First-principles data

r2SCAN+rVV10 gives a 5-layer stack of BN in Ab Ba Cb Ba Ab stacking (atomic planes listed from the bottom, A/B/C for anions and a/b/c for cations) (remark: not checked against measurements) an electrostatic potential offset of layer 5 relative to layer 4 (averaged over each layer's atoms, layers labelled from the bottom) of -22.5 mV and an upward e⁻ transfer (layer 4 → layer 5) of 0.17 ×10¹² cm⁻².
r2SCAN+rVV10 gives a 5-layer stack of WS2 in AbA BcB AbA BcB CaC stacking (atomic planes listed from the bottom, A/B/C for anions and a/b/c for cations) (remark: not checked against measurements) an electrostatic potential offset of layer 5 relative to layer 4 (averaged over each layer's atoms, layers labelled from the bottom) of -60.9 mV and an upward e⁻ transfer (layer 4 → layer 5) of 1.71 ×10¹² cm⁻².